Computed values

formula, space group, functional, result
cubic CuCrTa2, Fm-3m, DFT-HSE06, bulk modulus 217 GPa
tetragonal In2AuNb, P4/mmm, MACE-MPA-0 (machine-learned potential), volume 20 Å³/atom
tetragonal NiVTi2, P4/mmm, DFT-r2SCAN, volume 14 Å³/atom
trigonal KPS2, P-3m1, revPBE0, onset of strong absorption (10 per μm) 2.700 eV; reflectance at 589 nm 31.55 %; refractive index at 589 nm 3.563; extinction coefficient at 589 nm 0.000; refractive index at 193 nm 1.511; extinction coefficient at 193 nm 2.840